Simulation summary

## NaCsS (#129)
r2SCAN+rVV10 results
elastic constant (C11): 44.5 GPa
elastic constant (C12): 10.2 GPa
elastic constant (C13): 19.3 GPa
elastic constant (C33): 36.2 GPa
elastic constant (C44): 10.8 GPa
elastic constant (C66): 18.2 GPa

## Sm4Fe3B6 (C2/m)
r2SCAN meta-GGA results
elastic constant (C11): 268 GPa
elastic constant (C12): 38.5 GPa
elastic constant (C13): 34.5 GPa
elastic constant (C22): 268 GPa
elastic constant (C23): 26.6 GPa
elastic constant (C33): 159 GPa